Relaxed structures from a DFT study of the aqueous oxidation of the Ge-Ge bond of GeH(GeH3)(OH)-GeH3 (a cluster model of germanium) by H2SO5; 3 further explicit waters, its parts already together

They can include metastable forms and fragments. Learned potentials proposed many of the starting structures.

The reactants' complex (3 Ge, 16 H, 9 O and 1 S atoms, singlet), relaxed in B3LYP-D4 in a continuum of water:
29
pbc="F F F"
O -1.336 0.602 0.247
Ge -0.802 0.513 2.106
Ge -2.95 0.253 3.228
Ge 0.451 2.586 2.412
O 0.434 -0.027 -3.199
O 1.547 0.876 -3.074
S 1.693 1.412 -1.512
O 2.032 0.256 -0.7
O 0.388 1.981 -1.173
O 2.748 2.38 -1.688
O 1.495 -2.443 -3.236
O -1.602 -1.723 -0.727
O 1.033 -2.325 -0.548
H -0.692 1.115 -0.327
H 0.062 -0.763 2.109
H -3.781 1.531 3.028
H -2.693 0.025 4.728
H -3.694 -0.956 2.633
H -0.342 3.739 1.775
H 0.595 2.824 3.926
H 1.84 2.471 1.765
H 0.889 -0.927 -3.248
H 1.403 -1.418 -0.471
H 2.439 -2.464 -3.456
H 1.449 -2.601 -2.264
H -1.835 -1.711 -1.668
H -1.479 -0.33 -0.188
H 1.374 -2.825 0.209
H -0.666 -2.05 -0.687

The products' complex (3 Ge, 16 H, 9 O and 1 S atoms, singlet), relaxed in B3LYP-D4 in a continuum of water:
29
pbc="F F F"
O -1.791 -0.172 -0.014
Ge -1.079 -0.346 1.648
Ge -1.227 -2.634 2.478
Ge 1.074 3.447 0.832
O 1.159 2.496 -0.742
O 2.306 0.059 -0.391
S 1.853 -0.734 0.759
O 1.229 -2 0.35
O 2.882 -0.909 1.77
O 0.717 0.134 1.429
O -0.351 -0.123 -3.457
O -0.68 -2.101 -1.607
O -1.004 1.629 -1.682
H -1.576 -0.951 -0.584
H -1.576 0.884 2.409
H -1.376 -3.575 1.277
H -2.463 -2.716 3.39
H 0.052 -2.931 3.273
H 1.175 4.911 0.383
H 2.267 2.995 1.682
H -0.281 3.13 1.479
H 1.632 1.637 -0.617
H -0.725 1.004 -2.446
H -0.4 -0.925 -2.879
H -1.354 0.994 -0.963
H 0.07 -2.178 -0.97
H 0.576 -0.059 -3.735
H -0.119 2.039 -1.298
H -0.99 -3.003 -1.775

The products' complex (3 Ge, 16 H, 9 O and 1 S atoms, singlet), relaxed in B3LYP-D4 in a continuum of water:
29
pbc="F F F"
O -1.789 -0.161 -0.032
Ge -1.124 -0.357 1.637
Ge -1.257 -2.651 2.453
Ge 1.035 3.438 0.901
O 1.208 2.407 -0.667
O 2.364 0.105 -0.239
S 1.853 -0.712 0.876
O 1.267 -1.974 0.409
O 2.834 -0.895 1.932
O 0.682 0.141 1.488
O -0.045 -0.145 -3.499
O -0.591 -2.072 -1.608
O -0.885 1.725 -1.74
H -1.537 -0.92 -0.612
H -1.647 0.856 2.409
H -1.345 -3.592 1.245
H -2.523 -2.762 3.319
H -0.003 -2.931 3.293
H 1.164 4.867 0.372
H 2.208 2.968 1.758
H -0.349 3.098 1.451
H 1.69 1.535 -0.512
H -0.608 1.113 -2.474
H -0.584 -0.285 -4.293
H -1.287 1.114 -1.065
H 0.138 -2.148 -0.949
H -0.232 -0.921 -2.918
H 0.261 2.135 -1.162
H -0.9 -2.975 -1.776

An intermediate (3 Ge, 16 H, 9 O and 1 S atoms, singlet), relaxed in B3LYP-D4 in a continuum of water:
29
pbc="F F F"
O -2.996 1.46 1.134
Ge -1.15 0.491 0.81
Ge 0.173 2.543 0.81
Ge -1.923 -0.533 -1.268
O 0.848 -0.665 0.658
O 0.575 -2.069 0.498
S 1.456 -2.951 1.619
O 1.008 -4.274 1.24
O 2.853 -2.662 1.324
O 1.028 -2.485 2.921
O 3.745 -2.364 -1.308
O 2.165 -0.181 -1.454
O -3.307 3.247 -0.762
H -3.163 2.176 0.442
H -1.314 -0.282 2.123
H -0.142 3.324 -0.48
H 1.675 2.222 0.87
H -0.235 3.39 2.03
H -2.931 0.424 -1.93
H -0.725 -0.749 -2.206
H -2.608 -1.88 -0.977
H 1.383 -0.446 -0.207
H -2.423 3.618 -0.916
H 4.701 -2.202 -1.309
H 3.517 -2.559 -0.373
H 2.79 -0.953 -1.515
H -3.061 1.891 2.004
H -3.502 2.742 -1.569
H 1.562 -0.271 -2.209

An intermediate (3 Ge, 16 H, 9 O and 1 S atoms, singlet), relaxed in B3LYP-D4 in a continuum of water:
29
pbc="F F F"
O -3.107 1.289 1.036
Ge -0.932 0.279 0.765
Ge -1.829 -0.6 -1.326
Ge 0.023 2.523 0.846
O 0.881 -0.574 0.663
O 0.708 -2.014 0.61
S 1.629 -2.737 1.788
O 1.279 -4.119 1.528
O 3.012 -2.389 1.472
O 1.178 -2.201 3.055
O 3.907 -1.993 -1.089
O 2.168 -0.203 -1.428
O -3.367 3.188 -0.902
H -3.237 2.012 0.369
H -1.333 -0.407 2.078
H -2.755 -1.804 -1.068
H -0.661 -1.044 -2.228
H -2.628 0.5 -2.049
H -0.615 3.315 2.002
H 1.547 2.447 1.05
H -0.271 3.246 -0.482
H 1.592 -0.316 -0.538
H -2.496 3.614 -0.953
H 3.781 -2.78 -1.643
H 3.647 -2.266 -0.176
H 2.9 -0.951 -1.384
H -3.176 1.72 1.902
H -3.424 2.666 -1.719
H 1.577 -0.402 -2.177
